* orthorhombic SnGeO₄ in Cmmm, No. 65, (010) facet, slab thickness = 6.6 Å: DFT (PBEsol) electron affinity (EA) 6.38 eV
* trigonal Ga₂TeSe in P3m1, No. 156, free-standing 2D crystal, 1L: PBE+D3(BJ) avg. NN distance rNN 2.519 angstrom, thickness between the outermost atoms 4.919 angstrom, a-axis length 3.933 angstrom
* tetragonal CdZnFe₂Na₄As₄ in I4̄2m, No. 121: DFT (PBEsol) (remark: not the ground state) D_calc 4.784 g cm⁻³, avg. NN distance rNN 2.678 angstrom, a-axis length 5.743 angstrom, cell parameter along the c axis 14.34 angstrom, mean bond length at the Zn site for 8-fold coordination 2.673 angstrom, mean bond length at the Cd site for 8-fold coordination 2.757 angstrom
* C15 Al₂Ca: PBE+D4 average DOS within approximately ±0.4 eV of the Fermi level 0.483 states/eV per atom
* trigonal Zn₃MgO₄ in P3m1, No. 156, substitutional aluminum impurity at the zinc site (site 5 of 6), on 1 of 18 sublattice sites: PET-OMat-S (machine-learned potential) energy of substitution -2.82 eV
* D03 LaMg₃: DFT-LDA average DOS within approximately ±0.4 eV of the Fermi level 0.445 states/eV per atom
* tetragonal AgSrSF in P4/nmm, No. 129, (100) facet, slab thickness = 6.1 Å: HSE06@PBE theoretical minimum direct band gap 1.627 eV
* TlF3 in R-3c: DFT (PBE) D_calc 6.222 g cm⁻³, avg. NN distance rNN 2.200 angstrom, a-axis length 5.608 angstrom, cell parameter along the c axis 15.37 angstrom, mean bond length at the Tl site for 6-fold coordination 2.200 angstrom; vs experiment: TlF3 (orthorhombic, Pnma): density = 8.65 g/cm³
* hexagonal Mg₇Li in P6̄m2, No. 187, substitutional zirconium impurity at the lithium site, doped with 16.7% zirconium: r2SCAN meta-GGA a-axis length 6.335 angstrom, cell parameter along the c axis 5.122 angstrom, mean distance between the dopant and its 12 nearest neighbours 3.155 angstrom, relative change in volume per atom 0.562 %
* monoclinic AlIn₇As₆Sb₂ in Pm, No. 6, neutral arsenic vacancy defect (site 6 of 6), 32-atom cell, chemical potentials of the pure elements: DFT-LDA (remark: doubtful: it includes the strain energy of another functional's geometry) defect formation energy 2.48 eV
* tetragonal Ru₂WTi in P4/mmm, No. 123, (110) facet, slab thickness = 8.4 Å: DFT (PBEsol) surface energy σ 2.72 J/m²
* hcp Ru in P63/mmc, (0001) surface, 12.9 Å film: WC (remark: doubtful: it includes the strain energy of another functional's geometry) surface energy σ 2.97 J/m²